At the HSE06 on r²SCAN geometries level, an In atom (bonded to 6 O; 3.90 Å from the defect) at an O vacancy holding one H (charge -1; as H on metal; the missing O was bonded to 2 In and 2 Zn; nearest metals Zn at 2.1 Å, Zn at 2.2 Å, In at 2.5 Å, In at 2.5 Å and In at 3.2 Å) in indium zinc oxide (amorphous, 2 In per 1 Zn) (remark: such values missed their lab check, which had only other elements; a learned potential made the glass; the structure isn't a minimum in HSE06; it may ionize in a larger cell; metals trap two of the electrons, and in HSE06 such forms are almost never as stable as charge +1; includes a lasting rearrangement of the glass) shows a quadrupole coupling C_Q of ¹¹⁵In of 195 MHz.
According to LAK on r²SCAN geometries, an In atom (bonded to 5 O; 3.81 Å from the defect) at interstitial H (charge -1; as a hydroxyl; nearest metals In at 2.6 Å, In at 2.6 Å, In at 2.7 Å, Ga at 3.1 Å and In at 3.1 Å) in amorphous InGaZnO_x (In/Ga/Zn molar ratio 4/1/1) (remark: such values missed their lab check, which had only other elements; a learned potential made the glass; metals trap two of the electrons, and in HSE06 such forms are almost never as stable as charge +1; includes a lasting rearrangement of the glass) has a quadrupole coupling C_Q of ¹¹⁵In of 285 MHz.
According to r2SCAN meta-GGA, an In atom (bonded to 5 O at 2.08 to 2.24 Å) in amorphous InGaZnO_x (In/Ga/Zn molar ratio 10/1/1) (non-defective cell, melt-quench realization 5) (remark: such values missed their lab check, which had only other elements; a learned potential made the glass) has a quadrupole coupling C_Q of ¹¹⁵In of 202 MHz and a field-gradient asymmetry η of 0.46.
According to HSE06 on r²SCAN geometries, an In atom (bonded to 6 O at 2.10 to 2.36 Å) in amorphous In-Ga oxide (In:Ga = 3:1) (defect-free, quenched sample 7) (remark: such values missed their lab check, which had only other elements; a learned potential made the glass) has a quadrupole coupling C_Q of ¹¹⁵In of -259 MHz.